Computed values

crystal; space group; method; polycrystalline transverse sound velocity [km/s]; Debye temperature from elastic wave velocities [K]
cubic Hf₄AgAu₃Cu₁₆; P-43m; MACE-MPA-0 (machine-learned potential); 2.304; 318.3